Calculated properties

According to rev-vdW-DF2, NH$_{2}$NH adsorbed on Ru(10$\bar{1}$5) precovered with 2,3-dimethylbutadiene at 1.2 molecules per nm² (1.69 nm² cell, dmbd: 2,3-dimethylbutadiene) has a shortest bond from adsorbate N to surface Ru of 2.13 Å, a N-H bond length within the adsorbate of 1.03 Å and a N-N bond length within the adsorbate of 1.45 Å.